| compound | symmetry | case | theory | result |
|---|---|---|---|---|
| rhombohedral Fe₄F₁₃ (iron fluoride) | R3 | - | r2SCAN+U | calculated density 3.44 g/cm3; E_hull (compound itself excluded from the hull) 44 meV/atom |
| ScCrF5 | P4/nmm | - | r2SCAN+U | calculated density 2.89 g/cm3; E_hull (compound itself excluded from the hull) 195 meV/atom |
| monoclinic PbTiO₂ (lead titanium oxide) | P2₁/c | spin polarisation off | r2SCAN+U+rVV10 | formation enthalpy -2.42 eV per atom |
| rhombohedral ZrNbMn₄ intermetallic | R3m | - | DFT (r2SCAN) | cell volume per atom 15.7 Å³ per atom |
| triclinic Cs(N₂O₃)(NO₃) | P1 | - | DFT (r2SCAN) | net magnetization 0.00 Bohr magnetons per atom |
| monoclinic MnAl₄O₈ (manganese aluminum oxide) | P2₁/c | - | hybrid DFT (HSE06) | formation enthalpy -2.77 eV per atom |
| orthorhombic TaPd₂Se₄ (tantalum palladium selenide) | Pmc2₁ | - | r2SCAN+rVV10 | calculated minimum direct energy gap 0.40 eV |
| monoclinic silver niobium oxide (AgNbO₃) | C2/m | - | DFT (r2SCAN) | formation enthalpy -2.08 eV per atom |